Calculations on ZrCl<sub>4</sub> on β-Si<sub>3</sub>N<sub>4</sub>(0001) with 6.0 Cl and 6.0 NH per nm² (adsorbed without dissociation, 0.67/nm²) with r²SCAN+rVV10 yield a minimum nonbonded Zr(ads)···Cl(surf) distance of 4.33 Å and a largest Zr-Cl bond length change, adsorbed minus free molecule of 0.004 Å.